Calculated properties

formula & space group & system & theory & remark & result \\
\hline
fluorinated (111) surface of bixbyite Y$_2$O$_3$ with 3.1 bridging F atoms per nm², following adsorption of 4.1 HF per nm² & - & reaction HF(g) → HF(surface, split or whole), 1.94 nm² slab cell & RPBE//r²SCAN+rVV10 & not checked against measurements; a rebuilt layer, which a real surface needn't reach & mean ΔE$_{rxn}$ from zero up to this coverage -1.57 eV; mean differential reaction energy over the coverage step from 3.1 per nm² to this coverage -1.35 eV \\
hydroxylated (101) face of α-cristobalite (SiO$_2$) bearing 4.9 Q³ silanols per nm² & - & etch step (*CH2)SiF(CH3)2 + HF(g) → *CH3 + SiF2(CH3)2(g) (HF breaking the last Si-C back bond), A$_{cell}$ = 1.63 nm² & HSE06-D3(BJ)//r²SCAN+rVV10 & r2SCAN+rVV10 missed its lab check on barriers & E$_{act}$ (adsorbed reactants → TS) 1.63 eV; transition-state energy minus the sum of the isolated reactant energies 1.31 eV; backward activation energy E$_a$,b (adsorbed products as reference) 2.74 eV \\
yttrium- and cerium-doped Pca2_1 HfO$_2$ with the two dopants on 6.25% and 3.12% of the cation sites respectively and 1.56% of the O sites vacant for charge compensation & - & fully relaxed (zero stress), one Hf$_{29}$Y$_2$CeO$_{63}$ SQS realization, single ferroelectric domain, Voigt axes 1 ∥ long lattice vector and 3 ∥ P counted from fluorite & r²SCAN+rVV10 & not checked against measurements & elastic stiffness C$_{11}$ 382 GPa; elastic stiffness C$_{22}$ 392 GPa; elastic stiffness C$_{33}$ 390 GPa; elastic stiffness C$_{23}$ 130 GPa; elastic stiffness C$_{13}$ 121 GPa; elastic stiffness C$_{12}$ 151 GPa \\
bare ($\bar{1}$11) surface of monoclinic HfO$_2$ & - & surface Hf atom (bonded to 6 O, and to F of the adsorbate; 0.9 Å below the adsorbate-free surface's top heavy atom) beside intact adsorbed ClF3, θ = 0.76 nm⁻² & PBEsol ΔSCF on r²SCAN+rVV10 geometries & its lab check passed, but had no case like this; at best metastable, as a reacted form is lower; less sure for a transition metal in a compound & Hf 4f7/2 binding energy shift relative to the substrate peak -0.04 eV \\
AlGaSe$_3$ quintuple layer of α-In$_2$Se$_3$ type (Se-Ga-Se-Al-Se from the top) & - & relaxed from a polar seed structure with metal-anion tetrahedra below and octahedra above & DFT (LDA) & not checked against measurements; another form is lower than the polar one & absolute VBM position (referenced to the vacuum above) -6.188 eV; conduction band edge E$_c$ relative to the vacuum level on the upper side -5.199 eV \\
pristine W(110) & - & N atom (in C12H30MoN4; bonded to C and Mo, and to W of the surface; one of 2 alike) of reacted Mo(NtBu)2(NMe2)2 (split into C10H24MoN3 (on W) and C2H6N (on W)), θ = 0.67 nm⁻² & PBEsol ΔSCF on r²SCAN+rVV10 geometries & its lab check passed, but had no case like this; other products may be lower & binding energy of the N 1s photoemission line (zero at the Fermi level, calibrated using one measured line) 397.17 eV \\
wurtzite AlN & P63mc & Zr on Al's site next to a vacancy of Al, charge 0, spin 1, about Cs symmetry, nucleus: Zr with 5 N at 1.95 to 2.57 Å, part of the defect, 4.27 Å from the atom with the most spin & PBEsol on HSE06 geometries & - & net unpaired spin inside the atomic Voronoi polyhedron 0.011 electrons \\
pristine Al(111) & - & C atom (in C6H7; bonded to 3 C, and to Al of the surface) of reacted Pt(MeCp)Me3 (split into C3H9Pt (on Al) and C6H7 (on Al)), θ = 0.91 nm⁻² & r²SCAN ΔSCF on r²SCAN+rVV10 geometries & its lab check passed, but had no case like this; other products may be lower; a charge-transfer final state, so the main line may lie higher & binding energy of the C 1s photoemission line (zero at the Fermi level, calibrated using one measured line) 285.14 eV \\
In-Ga-Zn oxide (amorphous, 4:1:1 metal atomic ratio) & - & O atom (bonded to 3 In and 1 Zn at 2.07 to 2.19 Å), pristine structure from quench run 5 & r²SCAN with semicore states & such values missed their lab check; a learned potential made the glass; the sign means little, as η is near 1 & ¹⁷O C_Q 1.93 MHz \\
initially unmodified, bare monoclinic WO$_3$(001) in which 1.8 O per square nanometre have each given way to 2 F & - & 1.08 nm² slab cell & rev-vdW-DF2//r²SCAN+rVV10 & - & vacuum potential energy step change from the unmodified surface, relative to the deep-slab potential 0.65 eV \\
β-Si$_3$N$_4$ & P6$_3$/m & complex formed by Si on the N site and an O-on-N substitution (SiN–ON), charge -1, spin 1/2, on the N site with 3 Si at a mean 1.74 Å and the N site with 3 Si at a mean 1.74 Å, about C1 symmetry, nucleus: Si with 1 O at 1.66 Å, 2 N at 1.73 to 1.75 Å and 1 Si at 2.17 Å, 3.22 Å from the atom with the most spin & DD-PBE0 on HSE06 geometries & the isotropic part lacks core polarization & isotropic HFCC of ²⁹Si -29.5 MHz; ²⁹Si anisotropic hyperfine parameter b (with A∥ = a + 2b) -3.61 MHz \\
bare monoclinic ZrO2(-111) & - & C atom (in C2H6N; bonded to 3 H and N; one of 2 alike) of the adsorbed product of the step Hf(NMe2)4 → Hf(NMe2)3* + NMe2*, coverage 0.75 per nm² & HSE06 ΔSCF on r²SCAN+rVV10 geometries & not checked against measurements; the product may have lower forms & C 1s CLS referenced to C bonded to 3 H and N in free Hf(NMe2)4, average of 8 like atoms -1.17 eV \\
bare Mo(110) & - & band of the rock of CH3 bonded to three Mo (the higher in wavenumber of 2 such; one mode per cell) at the reacting site after the step NMe2* → NMe* + CH3* (earlier: NMe2 is adsorbed alone), 1.1 nm² cell & DFT-PBEsol & such values missed their lab check in r2SCAN+rVV10; the product may have lower forms & wave number (harmonic) 570 1/cm \\
the gas-phase dissociative electron attachment e⁻ + NiMe2(cod) → NiMe2⁻ + cod & - & cod: 1,5-cyclooctadiene & B2GP-PLYP-D3(BJ)//ωB97X-D3(BJ) & not checked against measurements; spin-contaminated & thermochemical reaction threshold ΔE(0 K) 0.62 eV \\
Ru(CO)$_5$ on the CH$_3$CH(CH$_2$)CH$_3$-modified RuAl(100) slab (aluminum termination, initial CH$_3$CH(CH$_2$)CH$_3$ surface density 3.1 per nm²) & - & slab cell with a surface area of 1.61 nm² & optB88-vdW//rev-vdW-DF2 & the same calculation in rev-vdW-DF2 missed its lab check on clean surfaces & E$_{ad}$ (negative = bound) -1.83 eV; change in adsorbate binding energy from the clean surface (positive = weakened, negative = strengthened) 0.32 eV \\
a-Ga-Zn-O (cation ratio Ga:Zn = 2:1) & - & O atom (bonded to 2 Ga and 1 Zn; 3.39 Å from the defect) at interstitial H (charge -1; as H on metal; nearest metals Ga at 1.6 Å, Zn at 2.5 Å, Zn at 3.0 Å, Zn at 3.1 Å and Zn at 3.2 Å) & DFT-r2SCAN & not checked against measurements; a learned potential made the glass; usually not the lowest form at this charge; without the cell's charged background, about 0.2 eV higher per unit of positive charge; with the core hole its sign may differ & initial-state O 1s core-level binding energy shift relative to the O average in the defect-free film -0.25 eV; change in the atom's initial-state O 1s binding energy on introducing the defect -0.03 eV \\